DFT results

α-cristobalite SiO2(101) with 4.9 single silanols per nm², band of the Si-O stretch of OH bonded to Si (mixed with the bend of OH bonded to Si; motion of the slab's own bonds; the higher in wavenumber of 2 such; 3 modes per cell) at the reacting site after the step O-H* + HfCp2Me2 → O-Hf(C5H5)2Me* + CH4, 1.6 nm² cell by DFT (PBEsol) (remark: the product may have lower forms) => mean length of the stretching bonds 1.632 Å